A Bi atom occupying an In lattice site in cubic In₂O₃ (most favourable atomic arrangement for each defect charge) was studied in DD-r2SCAN (remark: not checked against measurements), where its trace of the relaxation volume tensor for q = +2, EF at the VBM equals 3.9 Å^3, its defect relaxation volume in charge state +2 at EF = E_CBM equals 15.3 Å^3, its formation energy shift per percent of tensile biaxial (001) strain, q = +2, at EF = EV equals -44 meV/%, its lowest slope of formation energy vs. tensile strain among defect orientations, uniaxial stress along [110], charge +2, Fermi level at the valence band maximum equals -30 meV/% and its maximum strain derivative of the defect formation energy over orientations, uniaxial tension along [110], charge state +2, Fermi level at the VBM equals 0 meV/%. Within GGA-PBEsol, interstitial Ni in HfO2 [Pca21] (in the lowest form on its migration path) (remark: not checked against measurements) is found to have a trace of the relaxation volume tensor for q = +2, EF at the VBM of 9.9 Å^3 and a defect relaxation volume in charge state +2 at EF = E_CBM of 13.5 Å^3. Interstitial Cu in alpha-quartz SiO2 [P3221] (in the lowest form on its migration path) was studied in GGA-PBEsol (remark: not checked against measurements), where its trace of the relaxation volume tensor for q = +1, EF at the VBM equals 6.9 Å^3 and its defect relaxation volume in charge state +1 at EF = E_CBM equals 19.4 Å^3. The complex formed by a Li atom occupying an Al lattice site and a C atom occupying a N lattice site in AlN (most favourable atomic arrangement for each defect charge) was studied in DD-r2SCAN (remark: not checked against measurements), where its trace of the relaxation volume tensor for q = -1, EF at the VBM equals 6.5 Å^3, its defect relaxation volume in charge state -1 at EF = E_CBM equals -0.5 Å^3, its formation energy shift per percent of tensile biaxial (001) strain, q = -1, at EF = EV equals -345 meV/% and its strain coefficient of the formation energy for uniaxial stress along [100], tension positive, charge state q = -1, EF = VBM equals -123 meV/%. Within HSE, a S substitutional in Si (most favourable atomic arrangement for each defect charge) is found to have a trace of the relaxation volume tensor for q = +2, EF at the VBM of 0.0 Å^3, a defect relaxation volume in charge state +2 at EF = E_CBM of -5.7 Å^3, a formation energy shift per percent of tensile biaxial (001) strain, q = +2, at EF = EV of 0 meV/% and a strain coefficient of the formation energy for uniaxial stress along [110], tension positive, charge state q = +2, EF = VBM of 0 meV/%. Within GGA-PBEsol, interstitial Zn in MgO [Fm-3m] (in the lowest form on its migration path) (remark: not checked against measurements) is found to have a trace of the relaxation volume tensor for q = +2, EF at the VBM of 24.8 Å^3 and a defect relaxation volume in charge state +2 at EF = E_CBM of 44.3 Å^3. The P interstitial in GaAs (at the global minimum of its migration energy profile) was studied in GGA-PBEsol (remark: the same calculation in r2SCAN missed its lab check), where its trace of the relaxation volume tensor for q = -1, EF at the VBM equals 22.2 Å^3 and its defect relaxation volume in charge state -1 at EF = E_CBM equals 5.0 Å^3. Mg on W's site in W [Im-3m] was studied in r²SCAN, where its relaxation volume V_rel calculated with a supercell of 216 lattice sites equals 0.3 Å^3, its nearest defect atom–W distance equals 2.79 Å and its Bader charge of the Mg defect atom equals 1.59 e. A Ga atom occupying a Si lattice site in zinc-blende SiGe (ordered alloy, ground-state structure in each charge state) was studied in DD-r2SCAN (remark: not checked against measurements), where its trace of the relaxation volume tensor for q = -1, EF at the VBM equals 3.1 Å^3, its defect relaxation volume in charge state -1 at EF = E_CBM equals 5.7 Å^3, its formation energy shift per percent of tensile biaxial (001) strain, q = -1, at EF = EV equals -22 meV/% and its strain coefficient of the formation energy for uniaxial stress along [110], tension positive, charge state q = -1, EF = VBM equals -10 meV/%. Within HSE, the F interstitial in 4H-SiC [P6₃mc] (most favourable atomic arrangement for each defect charge) (remark: not checked against measurements) is found to have a trace of the relaxation volume tensor for q = +1, EF at the VBM of 10.0 Å^3, a defect relaxation volume in charge state +1 at EF = E_CBM of 10.4 Å^3, a formation energy shift per percent of tensile biaxial (001) strain, q = +1, at EF = EV of -88 meV/%, a lowest slope of formation energy vs. tensile strain among defect orientations, uniaxial stress along [100], charge +1, Fermi level at the valence band maximum of -37 meV/% and a maximum strain derivative of the defect formation energy over orientations, uniaxial tension along [100], charge state +1, Fermi level at the VBM of -32 meV/%. Sn on Al's site in α-Al2O3 [R-3c] (in its lowest form at each charge) was studied in DD-r2SCAN (remark: not checked against measurements), where its trace of the relaxation volume tensor for q = +1, EF at the VBM equals 8.7 Å^3, its defect relaxation volume in charge state +1 at EF = E_CBM equals 16.8 Å^3, its formation energy shift per percent of tensile biaxial (001) strain, q = +1, at EF = EV equals -167 meV/% and its strain coefficient of the formation energy for uniaxial stress along [100], tension positive, charge state q = +1, EF = VBM equals -59 meV/%. A Ga vacancy in GaP (most favourable atomic arrangement for each defect charge) was studied in HSE (remark: not checked against measurements), where its trace of the relaxation volume tensor for q = -3, EF at the VBM equals -11.7 Å^3, its defect relaxation volume in charge state -3 at EF = E_CBM equals -2.1 Å^3, its formation energy shift per percent of tensile biaxial (001) strain, q = -3, at EF = EV equals 73 meV/% and its strain coefficient of the formation energy for uniaxial stress along [110], tension positive, charge state q = -3, EF = VBM equals 36 meV/%. The O interstitial in Ni₂Si [Pnma] (lowest-energy site, O coordinated by 2 Si and 4 Ni) was studied in r²SCAN (remark: rough, from a coarse k-mesh), where its V_rel equals 8.8 Å^3. The complex formed by a Ni vacancy and a Zr atom occupying a Ni lattice site in MnP-type NiSi [Pnma] (at the global minimum of its migration energy profile) was studied in GGA-PBEsol (remark: a rival form or path lies close; not checked against measurements), where its V_rel equals 6.4 Å^3. Within r²SCAN, the complex formed by interstitial C and interstitial C in cubic diamond (C) (most favourable atomic arrangement for each defect charge) is found to have a relaxation volume ΔV_rel of the 0 charge state of 19.6 Å^3, a min. slope of formation energy vs. (001) biaxial tensile strain across orientational variants of the defect, charge 0 of -1167 meV/%, a (dE_f/dε_∥)_max over orientations, (001) biaxial strain, tension positive, q = 0 of -640 meV/%, a minimum ∂E_form/∂ε over orientations, uniaxial tension along [110] with lateral relaxation, charge state 0 of -638 meV/% and a strain derivative of the defect formation energy for uniaxial stress along [110] (tensile strain positive), charge state 0, maximum over defect orientations of -149 meV/%. An Ir substitutional in Al was studied in GGA-PBEsol (remark: this method missed its lab check), where its V_rel equals -10.1 Å^3, its formation energy sensitivity to equibiaxial tensile strain in the (111) plane, ∂E_form/∂ε equals 58 meV/% and its dE_f/dε (uniaxial stress ∥ [100], tensile ε > 0) equals 15 meV/%.